{"compound": "bare (110)-oriented molybdenum surface", "system": "surface Mo atom (bonded to 10 Mo, and to 2 C of the adsorbate; level with the adsorbate-free surface's top heavy atom; one of 2 alike) beside intact adsorbed pyrrole, adsorbed at a surface density of 0.89 × 10¹⁴ per cm²", "method": "RPBE ΔSCF on r²SCAN+rVV10 geometries", "remark": "its lab check passed, but had no case like this", "Mo 3d5/2 core-level binding energy relative to E_F (calibrated against one experimental peak) [eV]": 227.56, "Mo 3d5/2 core-level shift with respect to the substrate line [eV]": -0.34}